1. Ta₇GeCo₄ (Immm), closely spaced dopants: r2SCAN+SOC (remark: doubtful: the average over energy may be far from the value at the Fermi level itself, and can even change the other way) average DOS within approximately ±0.4 eV of the Fermi level 0.811 states/eV per atom